DFT results

reaction Hf(N(CH3)2)3(NH2)(Cp)* → Hf(N(CH3)2)2(NH2)(Cp)* + N(CH3)2* on Hf/N-terminated HfN(100); harmonic transition-state theory on RPBE//rev-vdW-DF2; log10 of the forward rate constant in s⁻¹ (200 °C): 10.4; log10 of the forward rate constant in s⁻¹ (300 °C): 11.0; log10 of the forward rate constant in s⁻¹ (400 °C): 11.3; log10 of the backward rate constant in s⁻¹ (300 °C, per site at unit coverages): -1.0
splitting of adsorbed CO into adsorbed carbon and oxygen atoms on the ruthenium (0001) surface already carrying 11.8 fluorine atoms per square nanometer, periodic surface cell of 1.02 square nanometres; harmonic transition-state theory on rev-vdW-DF2 (remark: this method missed its lab check on clean surfaces' barriers; the barrier may be far too high, as the path may not begin at the reactant's lowest pose); log10 of the forward rate constant in s⁻¹ (200 °C): -26.3; log10 of the forward rate constant in s⁻¹ (300 °C): -19.6; log10 of the forward rate constant in s⁻¹ (400 °C): -15.0; log10 of the backward rate constant in s⁻¹ (300 °C, per site at unit coverages): -3.0; log10 of the reaction probability per collision from the gas (300 °C, if the layer doesn't block it): -23.4
the reaction SiH4* → SiH3* + H* on Mo(110) precovered with 2.3 (Cp) per nm², 1.75 nm² cell; harmonic transition-state theory on RPBE//rev-vdW-DF2 (remark: an adsorbed state may be short-lived; it may split as it lands); log10 of the forward rate constant in s⁻¹ (200 °C): 12.8; log10 of the forward rate constant in s⁻¹ (300 °C): 12.8; log10 of the forward rate constant in s⁻¹ (400 °C): 12.8
dissociation of adsorbed SiHCH3 to adsorbed SiCH3 and H on Sc/Si-terminated ScSi(010) (unit cell with c < a < b); harmonic transition-state theory on r²SCAN+rVV10//rev-vdW-DF2 (remark: the same calculation in rev-vdW-DF2 missed its lab check on barriers); log10 of the forward rate constant in s⁻¹ (200 °C): 8.2; log10 of the forward rate constant in s⁻¹ (300 °C): 9.0; log10 of the forward rate constant in s⁻¹ (400 °C): 9.6; log10 of the backward rate constant in s⁻¹ (300 °C, per site at unit coverages): 7.2
MeCpH* → (MeCp)* + H* on the (100) facet of rhodium, MeCpH: 1-methylcyclopentadiene; harmonic transition-state theory on r²SCAN+rVV10//rev-vdW-DF2 (remark: the same calculation in rev-vdW-DF2 missed its lab check on barriers); log10 of the forward rate constant in s⁻¹ (200 °C): 12.0; log10 of the forward rate constant in s⁻¹ (300 °C): 12.1; log10 of the forward rate constant in s⁻¹ (400 °C): 12.3; log10 of the backward rate constant in s⁻¹ (300 °C, per site at unit coverages): 3.5; log10 of the reaction probability per collision from the gas (300 °C): 0.0
formation of cyclo[CH2CH2CH2CHCH]* and H* from cyclo[CH2CH2CH2CH2CH]* on the Ir(100) facet; harmonic transition-state theory on rev-vdW-DF2 (remark: this method missed its lab check on barriers); log10 of the forward rate constant in s⁻¹ (200 °C): 11.2; log10 of the forward rate constant in s⁻¹ (300 °C): 11.5; log10 of the forward rate constant in s⁻¹ (400 °C): 11.7; log10 of the backward rate constant in s⁻¹ (300 °C, per site at unit coverages): 4.8
the reaction SiHCl3* → SiHCl2* + Cl* on Ni-terminated δ-Ni2Si(100) (axes b < a < c) precovered with 5.7 Cl per nm², 1.05 nm² cell; harmonic transition-state theory on optB88-vdW//rev-vdW-DF2 (remark: the same calculation in rev-vdW-DF2 missed its lab check on clean surfaces' barriers; the barrier may be too high, as the path starts above the reactants' lowest state); log10 of the forward rate constant in s⁻¹ (200 °C): 3.0; log10 of the forward rate constant in s⁻¹ (300 °C): 4.6; log10 of the forward rate constant in s⁻¹ (400 °C): 5.7; log10 of the reaction probability per collision from the gas (300 °C, if the layer doesn't block it): -4.1
elementary step SiH3Cl* → SiH2Cl* + H* on CoSi(100) (Co/Si termination, Cl precoverage 8.5 nm⁻²), periodic surface cell of 1.17 square nanometres; harmonic transition-state theory on optB88-vdW//rev-vdW-DF2 (remark: the same calculation in rev-vdW-DF2 missed its lab check on clean surfaces' barriers; the surface itself rearranges; an adsorbed state may be short-lived); log10 of the forward rate constant in s⁻¹ (200 °C): -1.3; log10 of the forward rate constant in s⁻¹ (300 °C): 0.8; log10 of the forward rate constant in s⁻¹ (400 °C): 2.3
reaction NiCp(NO)* → Ni(Cp)* + NO* on Ni/Si-terminated NiSi(111) precovered with 2.6 N(CH3)2 per nm², periodic surface cell of 1.16 square nanometres; harmonic transition-state theory on RPBE//rev-vdW-DF2 (remark: the layer rearranges into a higher form than its reference, and a lower one may exist; an adsorbed state may be short-lived; may be too fast, as any rise to the separated fragments isn't counted; the reactant is unbound in this method, so this means little); log10 of the forward rate constant in s⁻¹ (200 °C): 6.0; log10 of the forward rate constant in s⁻¹ (300 °C): 7.2; log10 of the forward rate constant in s⁻¹ (400 °C): 8.1
elementary step TiBr4(ads) + H(ads) → TiBr3(ads) + HBr(ads) on Al-terminated Al3Ti(110) at a precoverage of 17.1 H nm⁻², periodic surface cell of 1.4 square nanometres; harmonic transition-state theory on r²SCAN+rVV10//rev-vdW-DF2 (remark: the same calculation in rev-vdW-DF2 missed its lab check on clean surfaces' barriers; the barrier may be too high, as the path starts above the reactants' lowest state; the layer rearranges into a higher form than its reference, and a lower one may exist; the search may have missed a lower arrangement of the layer; may be too fast, as any rise to the separated fragments isn't counted); log10 of the forward rate constant in s⁻¹ (200 °C, per site at unit coverages): -16.7; log10 of the forward rate constant in s⁻¹ (300 °C, per site at unit coverages): -11.4; log10 of the forward rate constant in s⁻¹ (400 °C, per site at unit coverages): -7.6
CH3CH2CH* → CH3CH2C* + H* on η2-CuAl(001) (Al/Cu-terminated, axis convention b < c < a); harmonic transition-state theory on rev-vdW-DF2 (remark: this method missed its lab check on barriers); log10 of the forward rate constant in s⁻¹ (200 °C): -2.9; log10 of the forward rate constant in s⁻¹ (300 °C): -0.1; log10 of the forward rate constant in s⁻¹ (400 °C): 2.0; log10 of the backward rate constant in s⁻¹ (300 °C, per site at unit coverages): 3.7
the reaction TaH2Cp2* → TaH2(Cp)* + (Cp)* on N-terminated ε-TaN(10-11); harmonic transition-state theory on optB88-vdW//rev-vdW-DF2 (remark: the same calculation in rev-vdW-DF2 missed its lab check on barriers; an adsorbate's ring lies on the surface, and has nearly left its metal); log10 of the forward rate constant in s⁻¹ (200 °C): 10.0; log10 of the forward rate constant in s⁻¹ (300 °C): 10.6; log10 of the forward rate constant in s⁻¹ (400 °C): 11.1
the reaction Al(CH3CH(CH2)CH3)2(iPr-amd)* → Al(CH3CH(CH2)CH3)2* + iPr-amd* on Al/Cu-terminated θ-CuAl2(101), iPr-amd: N,N'-diisopropylacetamidinate; harmonic transition-state theory on r²SCAN+rVV10//rev-vdW-DF2 (remark: the same calculation in rev-vdW-DF2 missed its lab check on barriers; the surface itself rearranges); log10 of the forward rate constant in s⁻¹ (200 °C): 8.2; log10 of the forward rate constant in s⁻¹ (300 °C): 9.1; log10 of the forward rate constant in s⁻¹ (400 °C): 9.7; log10 of the backward rate constant in s⁻¹ (300 °C, per site at unit coverages): 4.0; log10 of the reaction probability per collision from the gas (300 °C): -0.9
decomposition of surface-bound AlH(CH3)2 to surface-bound Al(CH3)2 and H on Al-terminated RuAl(100) bearing a Cp precoverage of 3.1 per nm², periodic surface cell of 1.61 square nanometres; harmonic transition-state theory on r²SCAN+rVV10//rev-vdW-DF2 (remark: the same calculation in rev-vdW-DF2 missed its lab check on clean surfaces' barriers; an adsorbed state may be short-lived); log10 of the forward rate constant in s⁻¹ (200 °C): 3.2; log10 of the forward rate constant in s⁻¹ (300 °C): 4.7; log10 of the forward rate constant in s⁻¹ (400 °C): 5.8; log10 of the backward rate constant in s⁻¹ (300 °C, per site at unit coverages): 4.0
reaction Sc(Me-amd)Cp2* → Sc(CH3NC(CH3)NCH2)Cp2* + H* on Al/Sc-terminated Al3Sc(111) precovered with 6.9 CH3 per nm², 2.03 nm² cell, Me-amd: N,N'-dimethylacetamidinate; harmonic transition-state theory on RPBE//rev-vdW-DF2 (remark: may be too fast, as any rise to the separated fragments isn't counted; the reactant is unbound in this method, so this means little); log10 of the forward rate constant in s⁻¹ (200 °C): -9.6; log10 of the forward rate constant in s⁻¹ (300 °C): -5.8; log10 of the forward rate constant in s⁻¹ (400 °C): -3.1
reaction HCl* → Cl* + H* on Ru/Si-terminated CsCl-type RuSi(110) precovered with 3.1 Cl per nm², periodic surface cell of 0.97 square nanometres; harmonic transition-state theory on optB88-vdW//rev-vdW-DF2 (remark: the same calculation in rev-vdW-DF2 missed its lab check on clean surfaces' barriers; an adsorbed state may be short-lived); log10 of the forward rate constant in s⁻¹ (200 °C): 12.0; log10 of the forward rate constant in s⁻¹ (300 °C): 12.1; log10 of the forward rate constant in s⁻¹ (400 °C): 12.1
reaction Ti(CH3CH(CH3)O)4* → TiO(CH3CH(CH3)O)3* + CH3CHCH3* on N/Ti-terminated TiN(100); harmonic transition-state theory on r²SCAN+rVV10//rev-vdW-DF2 (remark: the same calculation in rev-vdW-DF2 missed its lab check on barriers); log10 of the forward rate constant in s⁻¹ (200 °C): 2.7; log10 of the forward rate constant in s⁻¹ (300 °C): 4.6; log10 of the forward rate constant in s⁻¹ (400 °C): 6.1; log10 of the backward rate constant in s⁻¹ (300 °C, per site at unit coverages): -1.7; log10 of the reaction probability per collision from the gas (300 °C): 0.0
PF* + * → F* + P* on Al-terminated NiAl(100), with * a surface site; harmonic transition-state theory on optB88-vdW//rev-vdW-DF2 (remark: the same calculation in rev-vdW-DF2 missed its lab check on barriers; no saddle, as the path falls straight to the products); log10 of the forward rate constant in s⁻¹ (200 °C): 11.3; log10 of the forward rate constant in s⁻¹ (300 °C): 11.5; log10 of the forward rate constant in s⁻¹ (400 °C): 11.7; log10 of the backward rate constant in s⁻¹ (300 °C, per site at unit coverages): -6.0
dissociation of adsorbed SiBrCH3 into adsorbed CH3 and SiBr on Si/Ti-terminated C54-TiSi2(131) (axis setting a < b < c); harmonic transition-state theory on rev-vdW-DF2 (remark: this method missed its lab check on barriers; the saddle has no imaginary mode on a rigid slab; the barrier may be too low, as DFT didn't follow the whole path); log10 of the forward rate constant in s⁻¹ (200 °C): -0.4; log10 of the forward rate constant in s⁻¹ (300 °C): 1.9; log10 of the forward rate constant in s⁻¹ (400 °C): 3.5; log10 of the backward rate constant in s⁻¹ (300 °C, per site at unit coverages): 6.6
the reaction Pt(CH3)3(Cp)* + H* → Pt(CH3)2(Cp)* + CH4* on Si-terminated PtSi(011) (axes b < a < c) precovered with 2.5 H per nm², 1.58 nm² cell; harmonic transition-state theory on optB88-vdW//rev-vdW-DF2 (remark: the same calculation in rev-vdW-DF2 missed its lab check on clean surfaces' barriers; may be too fast, as any rise to the separated fragments isn't counted); log10 of the forward rate constant in s⁻¹ (200 °C, per site at unit coverages): 2.6; log10 of the forward rate constant in s⁻¹ (300 °C, per site at unit coverages): 4.3; log10 of the forward rate constant in s⁻¹ (400 °C, per site at unit coverages): 5.5
SiCl4* → SiCl3* + Cl* on the Si-terminated CoSi2(111) surface with 0.7 iPr-DAD/nm² preadsorbed, 1.49 nm² cell, iPr-dad: 1,4-diisopropyl-1,4-diazabutadiene; harmonic transition-state theory on RPBE//rev-vdW-DF2 (remark: may be too fast, as any rise to the separated fragments isn't counted; the reactant is unbound in this method, so this means little); log10 of the forward rate constant in s⁻¹ (200 °C): -2.4; log10 of the forward rate constant in s⁻¹ (300 °C): 0.2; log10 of the forward rate constant in s⁻¹ (400 °C): 2.0
the reaction Al(CH3CH(CH2)CH3)F2* → AlF2* + CH3CH(CH2)CH3* on Al-terminated D023-ZrAl3(110); harmonic transition-state theory on RPBE//rev-vdW-DF2; log10 of the forward rate constant in s⁻¹ (200 °C): 6.8; log10 of the forward rate constant in s⁻¹ (300 °C): 7.9; log10 of the forward rate constant in s⁻¹ (400 °C): 8.7; log10 of the backward rate constant in s⁻¹ (300 °C, per site at unit coverages): 10.2; log10 of the reaction probability per collision from the gas (300 °C): -0.1
reaction Ni(EtCp)2* + O* → Ni(EtCp)* + cyclo[C(CH2CH3)(O)CHCHCHCH]* on Ni(111); harmonic transition-state theory on RPBE//rev-vdW-DF2 (remark: the path may rise further; only an estimate, as no saddle converged); log10 of the forward rate constant in s⁻¹ (200 °C, per site at unit coverages): 2.0; log10 of the forward rate constant in s⁻¹ (300 °C, per site at unit coverages): 3.7; log10 of the forward rate constant in s⁻¹ (400 °C, per site at unit coverages): 4.9; log10 of the backward rate constant in s⁻¹ (300 °C, per site at unit coverages): 1.1
dissociation of adsorbed CH2CHCH2 into CH2CCH2* and H* on Si-terminated NiSi2(111) bearing 5.2 CH3 per nm², periodic surface cell of 1.15 square nanometres; harmonic transition-state theory on r²SCAN+rVV10//rev-vdW-DF2 (remark: the same calculation in rev-vdW-DF2 missed its lab check on clean surfaces' barriers); log10 of the forward rate constant in s⁻¹ (200 °C): 1.2; log10 of the forward rate constant in s⁻¹ (300 °C): 3.1; log10 of the forward rate constant in s⁻¹ (400 °C): 4.4; log10 of the backward rate constant in s⁻¹ (300 °C, per site at unit coverages): 3.9
WBr5* + H* → WBr4* + HBr* on Si-terminated tetragonal WSi2(112) at a precoverage of 7.2 H/nm², periodic surface cell of 1.24 square nanometres; harmonic transition-state theory on RPBE//rev-vdW-DF2 (remark: the layer rearranges into a higher form than its reference, and a lower one may exist; the barrier may be too high, as the path starts above the reactants' lowest state; may be too fast, as any rise to the separated fragments isn't counted); log10 of the forward rate constant in s⁻¹ (200 °C, per site at unit coverages): -8.7; log10 of the forward rate constant in s⁻¹ (300 °C, per site at unit coverages): -4.8; log10 of the forward rate constant in s⁻¹ (400 °C, per site at unit coverages): -2.1
dissociation of adsorbed SiCl3CH3 into adsorbed SiCl2CH3 and Cl on Mo/Si-terminated tetragonal MoSi2(110); harmonic transition-state theory on RPBE//rev-vdW-DF2 (remark: the saddle has no imaginary mode on a rigid slab); log10 of the forward rate constant in s⁻¹ (200 °C): 7.5; log10 of the forward rate constant in s⁻¹ (300 °C): 8.3; log10 of the forward rate constant in s⁻¹ (400 °C): 8.9; log10 of the backward rate constant in s⁻¹ (300 °C, per site at unit coverages): 4.5; log10 of the reaction probability per collision from the gas (300 °C): -6.9
SiCl4* → SiCl3* + Cl* step on IrSi(011) with Si termination, axes b < a < c, and 19.1 Ir per nm² preadsorbed, periodic surface cell of 1.57 square nanometres; harmonic transition-state theory on RPBE//rev-vdW-DF2 (remark: the surface itself rearranges; may be too fast, as any rise to the separated fragments isn't counted; the reactant is unbound in this method, so this means little); log10 of the forward rate constant in s⁻¹ (200 °C): 6.5; log10 of the forward rate constant in s⁻¹ (300 °C): 7.5; log10 of the forward rate constant in s⁻¹ (400 °C): 8.2
reaction AlH(CH3)2* → AlH(CH3)* + CH3* on Al-terminated γ-TiAl(110) precovered with 4.4 N(CH3)2 per nm², periodic surface cell of 1.37 square nanometres; harmonic transition-state theory on optB88-vdW//rev-vdW-DF2 (remark: the same calculation in rev-vdW-DF2 missed its lab check on clean surfaces' barriers; the layer rearranges into a higher form than its reference, and a lower one may exist; an adsorbed state may be short-lived; only an estimate, as no saddle converged; further bonds break past the saddle); log10 of the forward rate constant in s⁻¹ (200 °C): 5.6; log10 of the forward rate constant in s⁻¹ (300 °C): 6.7; log10 of the forward rate constant in s⁻¹ (400 °C): 7.6
the reaction Ni(tmeda)Cl2* + Al(CH3)3* → Ni(tmeda)Cl* + Al(CH3)3Cl* on Al-terminated Ni2Al3(10-11), tmeda: tetramethylethylenediamine; harmonic transition-state theory on rev-vdW-DF2 (remark: this method missed its lab check on barriers; only an estimate, as no saddle converged); log10 of the forward rate constant in s⁻¹ (200 °C, per site at unit coverages): 4.8; log10 of the forward rate constant in s⁻¹ (300 °C, per site at unit coverages): 6.4; log10 of the forward rate constant in s⁻¹ (400 °C, per site at unit coverages): 7.5; log10 of the backward rate constant in s⁻¹ (300 °C, per site at unit coverages): 3.7
the reaction MoOCl* → MoO* + Cl* on Si-terminated Mo3Si(110) precovered with 14.8 Si per nm², 1.35 nm² cell; harmonic transition-state theory on r²SCAN+rVV10//rev-vdW-DF2 (remark: the same calculation in rev-vdW-DF2 missed its lab check on clean surfaces' barriers; an adsorbed state may be short-lived; the layer has a lower arrangement that the search missed; the surface itself rearranges); log10 of the forward rate constant in s⁻¹ (200 °C): 7.2; log10 of the forward rate constant in s⁻¹ (300 °C): 8.1; log10 of the forward rate constant in s⁻¹ (400 °C): 8.7